B7NP6 in R3, #146, constrained to the B7NAs6 lattice by DFT (r2SCAN) -> mean distance to the nearest neighbour 1.907 Å, mean distance from the P site to its 4 nearest neighbours 2.052 Å
ScPt2Ag in P4/mmm, on the lattice of ScPt2Zn by DFT (r2SCAN) -> mean distance to the nearest neighbour 2.750 Å, mean distance from the Ag site to its 10 nearest neighbours 2.790 Å
Ti2TaVGe2 in P-4m2, on the lattice of Ti2ZrVGe2 by DFT (r2SCAN) -> mean distance to the nearest neighbour 2.664 Å, mean distance from the Ta site to its 8 nearest neighbours 2.672 Å
Ga3AlP2As2 in P3m1, +2.4% uniaxial strain along [1-100], other dimensions held by DFT (r2SCAN) -> mean distance to the nearest neighbour 2.403 Å, shortest distance from Al to its first shell of neighbours 2.405 Å, longest distance from Al to its first shell of neighbours 2.474 Å
BaCd3Se4 in P63/mmc, #194, constrained to the BaCa3Se4 lattice by hybrid DFT (HSE06) -> mean distance to the nearest neighbour 3.011 Å, mean distance from the Cd site to its 6 nearest neighbours 2.977 Å
WV2S5Te in Cm, #8, constrained to the WMo2S5Te lattice by r2SCAN+D3(BJ) -> mean distance to the nearest neighbour 2.389 Å, mean distance from the V site to its 6 nearest neighbours 2.410 Å
TaNi2Ag in P4/mmm, #123, constrained to the VNi2Ag lattice by DFT (r2SCAN) -> mean distance to the nearest neighbour 2.598 Å, mean distance from the Ta site to its 12 nearest neighbours 2.612 Å
Pb3Sn2S3Se2 in R3m, at 0.5 GPa by DFT (r2SCAN) (remark: doubtful: the cells may differ in a second way, such as a distortion that only some of them made, so their differences needn't come from the stated change) -> mean distance to the nearest neighbour 2.953 Å, shortest distance from Se to its first shell of neighbours 3.023 Å, longest distance from Se to its first shell of neighbours 3.033 Å
Ba3P2O2Se6 in P-3m1, #164, constrained to the Ba3P2O2S6 lattice by DFT (r2SCAN) -> mean distance to the nearest neighbour 2.113 Å, mean distance from the Se site to its first shell of neighbours 2.185 Å
3R-silver aluminium oxide, [0001], [11-20] shear strain component = +4.5% by DFT (r2SCAN) -> mean distance to the nearest neighbour 1.965 Å, shortest distance from Al to its first shell of neighbours 1.916 Å, longest distance from Al to its first shell of neighbours 1.919 Å
Mg4LaSi3 in P4/mmm, on the lattice of Mg4LaGa3 by DFT (r2SCAN) -> mean distance to the nearest neighbour 2.758 Å, mean distance from the Si site to its first shell of neighbours 2.703 Å
Rb2CaMgAs2 in P-4m2, on the lattice of Rb2CaMgSb2 by DFT (r2SCAN) -> mean distance to the nearest neighbour 3.261 Å, mean distance from the As site to its 4 nearest neighbours 2.937 Å
Mg3Zn2O5 in R-3m, +1.6% biaxial strain in the (0001) plane, other dimensions held by DFT (r2SCAN) -> mean distance to the nearest neighbour 2.127 Å, shortest distance from O to its first shell of neighbours 2.117 Å, longest distance from O to its first shell of neighbours 2.159 Å
CdCoNiPb in F-43m, #216, constrained to the CdRhNiPb lattice by DFT (r2SCAN) -> mean distance to the nearest neighbour 2.785 Å, mean distance from the Co site to its 8 nearest neighbours 2.785 Å
ordered In0.4Sc0.6N in R3m, #160, constrained to the Ga2Sc3N5 lattice by DFT (r2SCAN) -> mean distance to the nearest neighbour 2.032 Å, mean distance from the In site to its 4 nearest neighbours 2.080 Å
Ti2ZnN MAX phase, +2% equibiaxial strain in (0001), other strain components zero by DFT (r2SCAN) -> mean distance to the nearest neighbour 2.276 Å, shortest distance from N to its first shell of neighbours 2.088 Å, longest distance from N to its first shell of neighbours 2.088 Å
trichromium silicide in Fm-3m, #225, +1.6% [001] uniaxial strain, lateral dimensions fixed by DFT (r2SCAN) (remark: doubtful) -> mean distance to the nearest neighbour 2.515 Å, shortest distance from Si to its first shell of neighbours 2.515 Å, longest distance from Si to its first shell of neighbours 2.515 Å
strontium monoxide in P42/mnm, #136, constrained to the BaO lattice by DFT (r2SCAN) -> mean distance to the nearest neighbour 2.518 Å, mean distance from the Sr site to its 4 nearest neighbours 2.566 Å
Ga3AlPAs3 in Pmm2, #25, +1.5% equibiaxial strain in (001), other strain components zero by DFT (r2SCAN) -> mean distance to the nearest neighbour 2.437 Å, shortest distance from Al to its first shell of neighbours 2.415 Å, longest distance from Al to its first shell of neighbours 2.474 Å
Zr2Ru3In in P4/mmm, #123, constrained to the Ta2Ru3In lattice by DFT (r2SCAN) -> mean distance to the nearest neighbour 2.727 Å, mean distance from the Zr site to its 8 nearest neighbours 2.741 Å
Rb2TaSBr5 in I4mm, #107, constrained to the Cs2TaSBr5 lattice by DFT (r2SCAN) -> mean distance to the nearest neighbour 2.782 Å, mean distance from the Rb site to its 12 nearest neighbours 3.833 Å
ZrNi2Ag3 in P6/mmm, #191, constrained to the ZrNi2Zn3 lattice by DFT (r2SCAN) -> mean distance to the nearest neighbour 2.514 Å, mean distance from the Ag site to its 8 nearest neighbours 2.457 Å
cubic vanadium(IV) carbide, [110], [001] shear strain component = +1.12% by DFT-PBEsol -> mean distance to the nearest neighbour 2.058 Å, shortest distance from V to its first shell of neighbours 2.058 Å, longest distance from V to its first shell of neighbours 2.058 Å
Ba3In2O6 in I4/mmm, #139, +2% [110] uniaxial strain, lateral dimensions fixed by DFT (r2SCAN) -> mean distance to the nearest neighbour 2.262 Å, shortest distance from Ba to its first shell of neighbours 2.571 Å, longest distance from Ba to its first shell of neighbours 2.799 Å